With ωB97M-V//PBE0-D3(BJ), we obtain for the gas-phase reaction WF5 → WF4 + F a BDE at 298 K of 443.8 kJ mol⁻¹, a Gibbs free energy of reaction at 298 K and 1 bar of 409 kJ mol⁻¹, a Gibbs free energy of reaction at 500 K and 1 bar of 385 kJ mol⁻¹ and a Gibbs free energy of reaction at 700 K and 1 bar of 360 kJ mol⁻¹. Calculations on the gas-phase reaction BF2(OH) → BF(OH) + F with PBE0-D3(BJ) (remark: not checked against measurements) yield a BDE at 298 K of 685.7 kJ mol⁻¹ and a reaction entropy at 298 K and 1 bar of 142 J/(mol K). With r2SCAN-D4//PBE0-D3(BJ), we obtain for the gas-phase reaction HfCp2(NH2)2 → HfCp2(NH2) + NH2 (remark: not checked against measurements) a BDE at 298 K of 343.0 kJ mol⁻¹. With r2SCAN-D4//PBE0-D3(BJ), we obtain for the gas-phase reaction Rh(hfac)(cod) → Rh(hfac) + cod (cod: 1,5-cyclooctadiene, hfac: hexafluoroacetylacetonato) (remark: not checked against measurements; the functionals disagree widely; a ground state's spin is unsure) a BDE at 298 K of 409.2 kJ mol⁻¹. With PBE0-D3(BJ), we obtain for the gas-phase reaction Mg(acnac)2 → Mg(acnac) + acnac (acnac: 4-methylamino-3-penten-2-onato) (remark: not checked against measurements) a BDE at 298 K of 474.6 kJ mol⁻¹ and a reaction entropy at 298 K and 1 bar of 211 J/(mol K). Calculations on the gas-phase reaction ZrCpCl3 → ZrCl3 + Cp with r2SCAN-D4//PBE0-D3(BJ) (remark: not checked against measurements) yield a BDE at 298 K of 395.2 kJ mol⁻¹. Calculations on the gas-phase reaction NbBr → Nb + Br with ωB97M-V//PBE0-D3(BJ) (remark: not checked against measurements; spin-orbit coupling is treated only roughly) yield a BDE at 298 K of 365.7 kJ mol⁻¹, a Gibbs free energy of reaction at 298 K and 1 bar of 339 kJ mol⁻¹, a Gibbs free energy of reaction at 500 K and 1 bar of 320 kJ mol⁻¹ and a Gibbs free energy of reaction at 700 K and 1 bar of 301 kJ mol⁻¹. Calculations on the gas-phase reaction SnMe3(CH2Ph) → SnMe3 + CH2Ph with ωB97M-V//PBE0-D3(BJ) yield a BDE at 298 K of 245.8 kJ mol⁻¹, a Gibbs free energy of reaction at 298 K and 1 bar of 193 kJ mol⁻¹, a Gibbs free energy of reaction at 500 K and 1 bar of 154 kJ mol⁻¹ and a Gibbs free energy of reaction at 700 K and 1 bar of 115 kJ mol⁻¹.